DFT results

Pt on Si's site near the interface of pseudomorphic Si0.75Ge0.25 on Si(001), 1.9 Å into the Si from interface 1, at a site bonded to 4 Si by HSE06 (remark: one site in one model; this method missed its lab check) -> A_iso(195Pt) of the atom with the highest spin population, q = +1 -254.4 MHz